the aqueous cleavage of the Si-Ge bond of Si(GeH3)(SiH3)(OH)-GeH3 (a cluster model of SiGe) by OH⁻ (3 further explicit waters, etchant at 1 mol/L, associative path) was studied in ωB97M-V/SMD//B3LYP-D4 (remark: this method missed its lab check; ωB97M-V's barriers for Ge and SiGe are far above those from measured etch rates), where its ΔE‡_elec(gas) contribution to ΔG‡ (25 °C) equals 23.7 kJ/mol, its solvation part of ΔG_act (continuum model, T = 25 °C) equals 25.1 kJ/mol, its zero-point correction to the Gibbs free energy barrier at 25 °C equals 0.2 kJ/mol, its thermal enthalpy contribution to ΔG‡ at 25 °C equals -5.3 kJ/mol and its entropy correction (-TΔS) to the Gibbs activation energy at 25 °C equals 14.2 kJ/mol.
the combined attack of HF and H3O⁺ on a Si(OH)3-NHSi(CH3)3 cluster representing SiCN with Si–N bond rupture in aqueous medium (3 additional explicit water molecules, 1 M preassociated etchant, associative pathway) was studied in ωB97M-V/SMD//B3LYP-D4 (remark: this method missed its lab check; ωB97M-V's Si-N barriers are far below those from measured etch rates), where its ΔE‡_elec(gas) contribution to ΔG‡ (25 °C) equals 68.5 kJ/mol, its solvation part of ΔG_act (continuum model, T = 25 °C) equals -32.8 kJ/mol, its zero-point correction to the Gibbs free energy barrier at 25 °C equals -5.8 kJ/mol, its thermal enthalpy contribution to ΔG‡ at 25 °C equals -0.2 kJ/mol and its entropy correction (-TΔS) to the Gibbs activation energy at 25 °C equals 0.9 kJ/mol.
Within ωB97M-V/SMD//B3LYP-D4, the aqueous cleavage of the Sn-O bond of Sn(OH)3-OSn(OH)3 (a cluster model of SnO2) by water (4 further explicit waters, in pure water, hydrolysis) (remark: this method missed its lab check; the metal has fewer neighbors than in many solids, so may react far more easily than its film; the metal may hold too few waters; ωB97M-V's barriers on metals are below measured ones; forms with a further bridge, which can be much lower, were left out) is found to have a ΔE‡_elec(gas) contribution to ΔG‡ (25 °C) of 52.5 kJ/mol, a solvation part of ΔG_act (continuum model, T = 25 °C) of 4.0 kJ/mol, a zero-point correction to the Gibbs free energy barrier at 25 °C of -11.4 kJ/mol, a thermal enthalpy contribution to ΔG‡ at 25 °C of -0.2 kJ/mol and an entropy correction (-TΔS) to the Gibbs activation energy at 25 °C of -0.7 kJ/mol.
the cleavage of the Si(OH)2-O Si-O bond in ring Si(OH)2O(SiH2O) (strained-SiO2 cluster model) by HF in the presence of HCl, in water (3 additional explicit water molecules, 1 M preassociated etchant, associative pathway) was studied in ωB97M-V/SMD//B3LYP-D4 (remark: this method missed its lab check), where its ΔE‡_elec(gas) contribution to ΔG‡ (25 °C) equals -64.0 kJ/mol, its solvation part of ΔG_act (continuum model, T = 25 °C) equals 28.9 kJ/mol, its zero-point correction to the Gibbs free energy barrier at 25 °C equals 9.5 kJ/mol, its thermal enthalpy contribution to ΔG‡ at 25 °C equals -0.1 kJ/mol and its entropy correction (-TΔS) to the Gibbs activation energy at 25 °C equals 53.0 kJ/mol.